formula & space group & functional & bulk modulus K [GPa] \\
\hline
LiAgZn₄Al₂O₈ & Pm & r2SCAN & 126 \\
Mg$_{4}$N$_{2}$S & R-3m & r2SCAN+rVV10 & 88 \\